DFT results

bare Si(100), with buckled dimers (p(2×2)), surface Si atom (bonded to 3 Si, and to C of the adsorbate; 0.4 Å below the adsorbate-free surface's top heavy atom; one of 2 alike) beside the adsorbed product of the step MgCp2 → Mg(C5H5)* + C5H5*, coverage 0.85 per nm² / r²SCAN ΔSCF on r²SCAN+rVV10 geometries (remark: its lab check passed, but had no case like this; the product may have lower forms) / Si 2p3/2 BE (vs. E_vac of the adsorbate-free surface, one-point calibration to experiment): 104.86 eV / ΔEB(Si 2p3/2) relative to the substrate line: 0.61 eV / Si 2p3/2 CLS in the initial-state approximation, relative to the substrate peak: 0.65 eV / final-state term of ΔEB(Si 2p3/2) relative to the substrate peak: -0.04 eV
aminated monoclinic HfO2(001), with 3.8 bridging NH2 and 3.8 bridging OH per nm², Si atom (bonded to 4 F, and to O of the surface) of intact adsorbed SiF4, coverage 0.95 per nm² / HSE06 ΔSCF on r²SCAN+rVV10 geometries (remark: its lab check passed, but had no case like this; the surface is metastable, as it has a lower form) / Si 2p3/2 BE (vs. E_vac of the adsorbate-free surface, one-point calibration to experiment): 108.20 eV
GaAs(100)-(2×2), ending in As dimers with one H each, Si atom (in C5H16NSi, which has no bond to the surface; bonded to 3 C and N) of reacted SiMe3(NMe2) (turned into C5H16NSi (with H from the slab, with no bond to the surface)), coverage 0.78 per nm² / r²SCAN ΔSCF on r²SCAN+rVV10 geometries (remark: its lab check passed, but had no case like this; other products may be lower) / Si 2p3/2 BE (vs. E_vac of the adsorbate-free surface, one-point calibration to experiment): 107.09 eV
pristine β-Si3N4(10-10), Si atom (bonded to 4 Cl) of intact adsorbed SiCl4, coverage 0.76 per nm² / PBEsol ΔSCF on r²SCAN+rVV10 geometries (remark: its lab check passed, but had no case like this; at best metastable, as a reacted form is lower; less sure, as electrons probably drifted into a level that the hole pulls down) / Si 2p3/2 BE (vs. E_vac of the adsorbate-free surface, one-point calibration to experiment): 109.88 eV / ΔEB(Si 2p3/2) relative to the substrate line: 2.60 eV